DFT results

## Nb14WMo (Cmmm)
r²SCAN results
ρ × λ (worst axis): 8.08 ×10⁻¹⁶ Ω m²

## Y5Sb4P (I4/mmm)
r2SCAN+rVV10 results
ρ × λ (worst axis): 90.8 ×10⁻¹⁶ Ω m²

## Mg4Pt5Ga (P4/mmm)
r²SCAN results
ρ × λ (worst axis): 15.7 ×10⁻¹⁶ Ω m²

## Ga3Al2 (Fdd2)
r²SCAN results
ρ × λ (worst axis): 7.86 ×10⁻¹⁶ Ω m²

## Ni4Pd5 (Immm)
r²SCAN results
ρ × λ (worst axis): 12.5 ×10⁻¹⁶ Ω m²
spin polarization of the current: 53 %

## Ti4InC2Sb (P-6m2)
r²SCAN results
ρ × λ (worst axis): 66.4 ×10⁻¹⁶ Ω m²

## In2AsSe (P4/mmm)
r²SCAN results
ρ × λ (worst axis): 17.2 ×10⁻¹⁶ Ω m²

## La4ScMg (P4/mmm)
r²SCAN results
ρ × λ (worst axis): 32.9 ×10⁻¹⁶ Ω m²
spin polarization of the current: 22 %